Simulation summary

## BaRuPoO6 (space group P312)
DFT (r2SCAN) results
oxygen 2p occupation number per atom: 4.9
oxygen 2p band centre (filled states only, valence band top at zero): -3.09 eV

## C12H18N2S4 (space group P2_1/c, monoclinic)
r²SCAN+rVV10 results
electron effective mass m*: 5.80 m0

## Fe2OBr2 (space group Fddd, orthorhombic)
r²SCAN+U results
convex hull distance ΔE_hull: 49 meV atom⁻¹
mass density: 5.08 g/cm^3

## Y2Pd3AgGa4 (space group P-4m2, tetragonal)
DFT (r2SCAN) results
shear elastic modulus: 18.8 GPa
Young's modulus of elasticity: 53.4 GPa
Poisson's ratio: 0.42
mass density: 7.87 g/cm^3
bulk modulus −V(∂P/∂V): 111 GPa
AU: 7.3

## La5In3O (space group I4/mcm)
DFT (r2SCAN) results
La 5d contribution to N(EF) in states per eV per La atom: 0.60
La 4f contribution to N(EF) in states per eV per La atom: 0.056
In 5s contribution to N(EF) in states per eV per In atom: 0.013
In 5p contribution to N(EF) in states per eV per In atom: 0.33
O 2p contribution to N(EF) in states per eV per O atom: 0.021

## CuZn5 (space group Amm2, orthorhombic)
DFT (r2SCAN) results
bulk elastic modulus: 107 GPa

## C9H11FN2O3 (space group P-1)
r²SCAN+rVV10 results
single-crystal elastic constant C45: 0.0 GPa
single-crystal elastic constant C46: 1.6 GPa
single-crystal elastic constant C56: -2.1 GPa

## MoMn2GeN (space group P4/mbm, tetragonal)
r²SCAN with spin–orbit coupling results
MAE/V: -0.88 MJ/m³
magneto-crystalline anisotropy energy E_MCA: -0.17 meV per magnetic atom

## FrLiCdTe2 (space group I-4m2, tetragonal)
r²SCAN shifted to the HSE06 gap with spin–orbit coupling results
ordinary index no at 589 nm (E ⊥ c): 2.69
refractive index at 589 nm for light polarized along c: 2.64

## CsSn2Cl5 (space group I4/mcm, tetragonal)
r²SCAN+rVV10 shifted to the HSE06 gap results
static refractive index n(0): 2.01
high-frequency relative permittivity: 4.05
refractive index at 589 nm: 2.09
long-wavelength birefringence: 0.064
birefringence at 589 nm: 0.091
Abbe number Vd: 17

## Li3FeHP2O8 (space group P-1, triclinic)
r²SCAN+U results
convex hull distance ΔE_hull: 30 meV atom⁻¹
mass density: 3.13 g/cm^3

## Sc2FeRh9 (space group P4/mmm, tetragonal)
DFT (r2SCAN) results
product of resistivity and electron mean free path along the least favourable axis: 11.8 ×10⁻¹⁶ Ω m²
transport spin polarization Pt: 3 %